| Formula | Space group | Theory | Shear modulus [GPa] | Young's modulus [GPa] |
|---|---|---|---|---|
| CrB-type SrSi | - | r2SCAN meta-GGA | 34 | 82 |
| FeGa2Se4 | P-42m | r2SCAN meta-GGA | 26 | 67 |
| WRh8 | I4/mmm | r2SCAN meta-GGA | 161.4 | 408 |
| NbVO4 | P2_1/c | r²SCAN+U | 102 | 264 |
| NaBiO2 | C2/c | r2SCAN meta-GGA | 25 | 63 |
| CuPt-ordered GaAlAs2 | - | r²SCAN+rVV10 | 46 | 115 |
| SiI2Cl | C2/m | r2SCAN meta-GGA | 2 | 6 |
| stannite Cu2HgGeTe4 | - | r²SCAN+rVV10 | 22 | 59 |